amorphous mixed oxide of indium, gallium and zinc in the atomic proportions 2:2:1, O atom (bonded to 1 In, 2 Ga and 1 Zn; 3.49 Å from the defect) at interstitial H (charge -1; as a hydroxyl; nearest metals In at 2.5 Å, In at 2.7 Å, Ga at 2.8 Å, In at 2.8 Å and In at 2.9 Å) | LAK on r2SCAN geometries (remark: such values missed their lab check; a learned potential made the glass; metals trap two of the electrons, and in HSE06 such forms are almost never as stable as charge +1) | oxygen-17 quadrupolar coupling C_Q: 1.91 MHz
reduced-density amorphous InGaZnO$_4$ (ρ = 5.24 g cm⁻³), O atom (bonded to 1 In and 2 Ga; 3.34 Å from the defect) at an O vacancy (charge 0; the missing O was bonded to 2 Ga and 1 Zn; nearest metals Zn at 1.5 Å, Ga at 1.5 Å, Ga at 2.6 Å, In at 3.3 Å and In at 3.8 Å) | HSE06 on r2SCAN geometries (remark: such values missed their lab check; a learned potential made the glass; includes a lasting rearrangement of the glass) | oxygen-17 quadrupolar coupling C_Q: 4.04 MHz
amorphous mixed oxide of indium, gallium and zinc in the atomic proportions 5:1:3, O atom (bonded to 2 In, 1 Ga and 1 Zn; 3.41 Å from the defect) at interstitial H (charge +1; as a hydroxyl; nearest metals In at 2.5 Å, In at 2.6 Å, In at 2.7 Å, In at 2.7 Å and In at 3.0 Å) | LAK on r2SCAN geometries (remark: such values missed their lab check; a learned potential made the glass) | oxygen-17 quadrupolar coupling C_Q: -3.48 MHz
amorphous mixed oxide of indium, gallium and zinc in the atomic proportions 2:1:1, O atom (bonded to 2 In and 2 Zn at 2.03 to 2.25 Å), defect-free, quenched sample 4 | LAK on r2SCAN geometries (remark: such values missed their lab check; a learned potential made the glass) | oxygen-17 quadrupolar coupling C_Q: 2.81 MHz